Calculated properties

| Compound | Space group | Theory | Remark | ΔE_mix vs. Pmma VNi and Pmma VCu [meV per atom] |
|---|---|---|---|---|
| V4CuNi3 | Fmm2 | N12 | doubtful: it includes the strain energy of another functional's geometry | 9.425 |